First-principles data

At the r2SCAN+rVV10 level, ordered Ge2.5Si0.5N4 (R-3m) (+3% biaxial (0001) strain at constant perpendicular cell length) (remark: doubtful: it includes the strain energy of another functional's geometry) shows a strain energy of 31.43 meV atom⁻¹.
According to DFT (PBE), cubic perovskite rubidium zinc fluoride (Pm-3m) (+0.75% [110]/[001] shear strain) has a strain energy of 0.098 meV atom⁻¹ and a tangential stress of 0.277 GPa.
According to rigid-ion Morse (force field), orthorhombic gadolinium scandate (+2% biaxial strain parallel to (001)) has a strain energy of 8.725 meV atom⁻¹ and an average in-plane stress (tensile positive) of 5.319 GPa.
According to MACE-MPA-0 (machine-learned potential), ordered CdS0.5Se0.5 (P4/mmm) (-0.8% strain applied along the [001] axis) has a strain energy of 0.391 meV atom⁻¹ and a σ_uniaxial (tensile > 0) of -0.708 GPa.